DFT results

formula & space group & theory & ρ_calc [g cm⁻³] & energy relative to the most stable decomposition products [meV atom⁻¹] & cohesive energy [eV atom⁻¹] \\
\hline
WNaCsOF6 & Cmc21 & r2SCAN meta-GGA & 4.84 & -33 & 4.78 \\
MgCdS2 & P41212 & r²SCAN+rVV10 & 3.37 & 66 & 3.50 \\